Calculated properties

the gas-phase dissociative ionization e⁻ + Ta(O)Me2 → Ta(O)Me + CH3⁺ + 2 e⁻ was studied in CCSD(T)//ωB97X-D3(BJ) (remark: not checked against measurements), where its 0 K thermochemical limit for the reaction equals 13.09 eV.

the gas-phase DEA reaction e⁻ + BiBr → Bi + Br⁻ was studied in ωB97M-V//ωB97X-D3(BJ) (remark: not checked against measurements), where its 0 K thermochemical limit for the reaction equals -0.63 eV.

the dissociative (e,2e) ionization of gas-phase Au(C2H4) to C2H4⁺ and neutral Au was studied in B2GP-PLYP-D3(BJ)//ωB97X-D3(BJ) (remark: not checked against measurements), where its 0 K thermochemical limit for the reaction equals 10.83 eV.

the gas-phase electron-impact dissociative ionization e + IrF(CO)2 → Ir(CO)2⁺ + F + 2e was studied in B2GP-PLYP-D3(BJ)//ωB97X-D3(BJ) (remark: not checked against measurements; a ground state's spin is unsure), where its 0 K thermochemical limit for the reaction equals 13.26 eV.

the gas-phase dissociative ionization e⁻ + AlH2(SMe) → AlH(SMe)⁺ + H + 2 e⁻ was studied in ωB97M-V//ωB97X-D3(BJ) (remark: not checked against measurements), where its 0 K thermochemical limit for the reaction equals 10.42 eV.

Within r²SCAN-D4//ωB97X-D3(BJ), the gas-phase ion-pair formation e⁻ + SiMe2(OH)2 → SiMe2(OH)⁺ + OH⁻ + e⁻ (remark: not checked against measurements) is found to have a 0 K thermochemical limit for the reaction of 10.15 eV.

Within ωB97M-V//ωB97X-D3(BJ), O atom elimination from WOI2 upon gas-phase electron capture to leave the WI2⁻ anion (remark: not checked against measurements) is found to have a 0 K thermochemical limit for the reaction of 5.19 eV.

the gas-phase ion-pair formation e⁻ + Ni(C2H4) → Ni⁻ + C2H4⁺ + e⁻ was studied in B2GP-PLYP-D3(BJ)//ωB97X-D3(BJ) (remark: not checked against measurements), where its 0 K thermochemical limit for the reaction equals 11.26 eV.